Formula, Symmetry, System, Theory, Remark, Result
ordered Hf0.5Zr0.5O2, Pc, "Cr-for-Hf substitution, polar orthorhombic phase, Hf and Zr in alternate (001) planes, charge -2, spin 2, about C1 symmetry, nucleus: O with 1 Cr at 2.05 Å, 1 Hf at 2.07 Å and 1 Zr at 2.07 Å, 2.05 Å from the atom with the most spin", HSE06 hybrid DFT, -, ¹⁷O A_iso 2.32 MHz; anisotropic ¹⁷O hyperfine coupling constant b (A∥ = a + 2b) 0.37 MHz; quadrupolar coupling constant χ of oxygen-17 1.59 MHz; η_EFG 0.68; Voronoi spin population of the atom 0.029 electrons; s contribution to the site's PAW-sphere spin magnetisation -0.001 electrons
alpha-quartz SiO2, P3221, "pair made of a Mg-for-Si substitution and a P-for-Si substitution, total magnetic moment 1 μB for q = 0 and 0 μB for q = -1", r2SCAN meta-GGA, this method missed its lab check, acceptor ionization energy (0/-) 1.63 eV; trap depth Ec − Et (0/-) 4.98 eV
tetragonal SrTiO3, I4/mcm, "Ni on Ti's site, charge -2, spin 1, about C4h symmetry, nucleus: O with 1 Ti at 1.82 Å, 1 Ni at 2.04 Å and 4 Sr at 2.70 to 2.76 Å, 2.04 Å from the atom with the most spin, mean of 6 alike", HSE06 hybrid DFT, some of the distortion may be the host's own, ¹⁷O A-tensor eigenvalue of smallest magnitude -21.0 MHz; intermediate-magnitude principal value of the ¹⁷O hyperfine tensor -21.0 MHz; largest-magnitude principal value of the ¹⁷O hyperfine tensor -32.0 MHz; core-polarization contribution to the ¹⁷O isotropic hyperfine coupling constant 2.25 MHz
non-crystalline In-Ga oxide of metal composition In:Ga = 1:5, -, "O atom (bonded to 3 Ga; 3.09 Å from the defect) at an O vacancy holding one H (charge -1; as H on metal; the missing O was bonded to 4 Ga; nearest metals Ga at 1.4 Å, Ga at 1.8 Å, Ga at 2.3 Å, Ga at 2.5 Å and Ga at 3.3 Å)", r2SCAN meta-GGA, "not checked against measurements; a learned potential made the glass; it may ionize in a larger cell; metals trap two of the electrons, and in HSE06 such forms are almost never as stable as charge +1; without the cell's charged background, about 0.2 eV higher per unit of positive charge; with the core hole its sign may differ", "initial-state contribution to the O 1s binding energy shift from the average over O atoms in the defect-free film -0.47 eV; ΔEB(O 1s, initial state) with respect to the same site in the defect-free cell -0.34 eV"
hexagonal La2O3, P-3m1, "Ni on La's site, charge +1, spin 2, about Cs symmetry, nucleus: La with 7 O at 2.35 to 2.79 Å, 3.93 Å from the atom with the most spin, mean of 2 alike", HSE06 hybrid DFT, "a lower, rearranged state exists", Voronoi spin population of the atom 0.004 electrons; Np↑ − Np↓ in the atom's PAW sphere 0.001 electrons; Nd↑ − Nd↓ in the atom's PAW sphere 0.001 electrons; f-electron spin density integrated over the atomic PAW sphere 0.001 electrons
single Nb adatom on uncoated AlN(10-10), -, -, transition-state theory on rev-vdW-DF2 with r²SCAN+rVV10's prefactor, the same calculation in r2SCAN+rVV10 missed its lab check on barriers; assumes that the spin changes freely along the path; functionals disagree on its spin, Γ_hop per path in the easiest direction at 25 °C 3.3 s⁻¹; Γ_hop per path in the easiest direction at 100 °C 840 s⁻¹; Γ_hop per path in the easiest direction at 250 °C 470000 s⁻¹; Γ_hop per path in the easiest direction at 400 °C 1.6e+07 s⁻¹
gaseous SbCl2(NHtBu), -, name: (tert-butylamido)dichloroantimony, ωB97M-V//ωB97X-D3(BJ), not checked against measurements, IE_v 9.06 eV; adiabatic electron affinity EA_ad 1.49 eV; anion vertical electron detachment energy (VEDE) 2.93 eV
Fd-3m diamond doped to a level of 2.8×10²¹/cm³ by replacing 1.56% of its C with In, -, "periodically doped with neutral impurities, r2SCAN cell parameters from before doping, excluding SOC", r2SCAN meta-GGA, not checked against measurements; the valence band edge is ill-defined, "calculated average energy of the next-to-lowest minority-spin dopant-induced band in the gap, from the valence band edge 1.00 eV; calculated E_bottom of the second-lowest minority-spin in-gap impurity band measured from the VBM 0.84 eV; calculated second-lowest minority-spin in-gap impurity band, top above E_VBM 1.29 eV; filling of the second-lowest minority-spin impurity band in the gap 52 %; indium fraction of the 2nd-lowest minority-spin impurity band in the gap 26 %; weight of the second-lowest minority-spin in-gap impurity band on the atoms neighboring In 35 %"